First-principles data

Formula  Functional  Remark  Energy of reaction with all species adsorbed separately [eV]
CHOH* fragmentation step giving CH* + OH* on an Ru(0001) slab  r2SCAN+rVV10//rev-vdW-DF2  not checked against measurements  -1.39